Calculated properties

r²SCAN+rVV10 predicts that the reaction O-[C5H10F3Si]* + Hf(NMe2)4 → O-Hf(NMe2)3* + [C5H10F3Si]NMe2 (Hf(NMe2)4 = tetrakis(dimethylamido)hafnium) at a full inhibitor layer of (dimethylamino)dimethyl(3,3,3-trifluoropropyl)silane (bound by SiMe2(C2H4CF3)(NMe2) + H* → SiC5H10F3* + C2H7N; 1.7 per nm²), less one molecule per cell, on a-HfO2 with an OH site density of 6.7 sites/nm² (surface cell area 1.19 nm²) (remark: not checked against measurements; one patch of a glass that a learned potential made) has a reaction energy to the adsorbed products, relative to the separated reactants of -1.36 eV.

rev-vdW-DF2//r²SCAN+rVV10 gives the reaction Hf(NMe2)4 → Hf(NMe2)3* + NMe2* (Hf(NMe2)4 = tetrakis(dimethylamido)hafnium) at a full inhibitor layer of acetone (bound by acetone → C3H5O* + ½ H2; 4.7 per nm²) on W(110) (clean surface) (surface cell area 1.48 nm²) (remark: not checked against measurements; a structure isn't fully relaxed; from a constrained structure, not a true saddle) an apparent barrier (transition state vs. separated reactants) of 2.91 eV, an activation energy Ea referenced to the adsorbed state of 3.57 eV and a ΔETS = ETS(with inhibitor) − ETS(without inhibitor), best site on each surface of 5.91 eV.

transition-state theory on r²SCAN+rVV10 gives the reaction Ru(tmm)(CO)3 → Ru(tmm)(CO)2* + CO* (Ru(tmm)(CO)3 = tricarbonyl(trimethylenemethane)ruthenium) at a full inhibitor layer of (dimethylamino)trimethylsilane (bound by SiMe3(NMe2) → SiC3H9* + C2H6N*; 1.1 per nm²), less one molecule per cell, on Ru(0001), with a quarter layer of O in hcp hollows (2×2) (1.76 nm² cell, gas at 10 Pa) (remark: not checked against measurements; the product can fall back, so it assumes a further step that takes 1 s; with estimated vibrations) a log10 of the net rate per site in s⁻¹ at 150 °C, for this reaction in the absence of competing ones of 3.0, a log10 of the net rate per site in s⁻¹ at 250 °C, for this reaction in the absence of competing ones of 2.6 and a log10 of the net rate per site in s⁻¹ at 350 °C, for this reaction in the absence of competing ones of 2.4.

optB88-vdW//r²SCAN+rVV10 predicts that the reaction O-[C3H9Si]* + NiCp2 → O-Ni(C5H5)* + [C3H9Si]C5H5 (NiCp2 = bis(cyclopentadienyl)nickel) at a full inhibitor layer of (dimethylamino)trimethylsilane (bound by SiMe3(NMe2) + H* → SiC3H9* + C2H7N; 0.7 per nm²) on methylated amorphous SiO2 (a model of SiOCH), with 2.8 Si-CH3 and 1.4 OH per nm² (1.45 nm² cell) (remark: not checked against measurements; one patch of a glass that a learned potential made; the slab may have a lower form) has a reaction energy to the adsorbed products, relative to the separated reactants of 0.65 eV.

transition-state theory on r²SCAN+rVV10 gives trihydrido(trimethylamine)aluminium adsorbed on a full inhibitor layer of aniline (bound by aniline → C6H6N* + ½ H2; 5.4 per nm²) on Cu(111) (clean surface) (surface cell area 1.48 nm², p = 10 Pa) (remark: not checked against measurements; with estimated vibrations) a log10 θeq of the intact molecule at 250 °C, neglecting reactions of -10.2.

optB88-vdW//r²SCAN+rVV10 predicts that the reaction F* + MoOCl4 → Cl* + MoOFCl3 on TiN(111), with a full layer of F in the places of the next N (0.93 nm² cell) (remark: r2SCAN+rVV10 missed its lab check on barriers; a lower path may exist; a structure isn't fully relaxed; includes a rearrangement of the surface; its electronic state is in doubt; other bonds change too; the path was followed in a higher electronic state; the saddle may be that of another motion) has an activation energy Ea referenced to the adsorbed state of 0.38 eV.